First-principles data

| formula | case | functional | remark | energy change on moving the defect from bulk silicon to its segregation site (negative if trapped) [eV] |
|---|---|---|---|---|
| diffusion of the pair of substitutional Ge and a vacancy on Si sites along the Σ5 (210)[001] symmetric tilt grain boundary in diamond-cubic Si | Q = 0 | HSE06 | not checked against measurements | -2.02 |